Computed values

crystal, symmetry, theory, result, lab value
GdIBr, P63mc, r²SCAN+rVV10 fit to orders, magnon bandwidth from energy mapping 74 meV; Curie-Weiss temperature from energy mapping 712 K; TC^MFA (total-energy mapping) 712 K, -
Ac2NiMnO6, "R-3, rhombohedral", r²SCAN+U fit to orders, magnon bandwidth from energy mapping 239 meV; Curie-Weiss temperature from energy mapping 461 K; TC^MFA (total-energy mapping) 497 K; Dsw (energy-mapping method) 191 meV Å², -
Cr2Se2IBr, "Pm, monoclinic", r²SCAN+rVV10 fit to orders, magnon bandwidth from energy mapping 126 meV; Curie-Weiss temperature from energy mapping 487 K; T_ord^MFA (total-energy mapping) 487 K, -
CrV3O8, C2, r²SCAN+U fit to orders, magnon bandwidth from energy mapping 133 meV; Curie-Weiss temperature from energy mapping 146 K; TC^MFA (total-energy mapping) 209 K; Dsw (energy-mapping method) 117 meV Å², -
GdBrCl, "Pm, monoclinic", r²SCAN+rVV10 fit to orders, magnon bandwidth from energy mapping 80 meV; Curie-Weiss temperature from energy mapping 704 K; T_ord^MFA (total-energy mapping) 751 K, -
V2O3, Pbcn, r²SCAN+U fit to orders, magnon bandwidth from energy mapping 75 meV; Curie-Weiss temperature from energy mapping 168 K; TC^MFA (total-energy mapping) 168 K; Dsw (energy-mapping method) 62 meV Å², "V2O3 (phase not stated): Curie-Weiss temperature = -600 K (metallic phase above 168 K, magnetic susceptibility)"
CrSI, "Pmmn, orthorhombic", r²SCAN+rVV10 fit to orders, magnon bandwidth from energy mapping 89 meV; Curie-Weiss temperature from energy mapping 346 K; T_ord^MFA (total-energy mapping) 346 K, -
V3O5, "P-1, triclinic", r²SCAN+U fit to orders, magnon bandwidth from energy mapping 180 meV; Curie-Weiss temperature from energy mapping 167 K; TC^MFA (total-energy mapping) 225 K; Dsw (energy-mapping method) 62 meV Å², V3O5 (C2/c): Curie-Weiss temperature = -97 K (fit above the metal-insulator transition)